DFT results

Q: What does r2SCAN meta-GGA give for rhombohedral TaVC2 (R-3m, no. 166)?
A: The density of states within about 0.4 eV of the Fermi level is 0.412 states/eV per atom.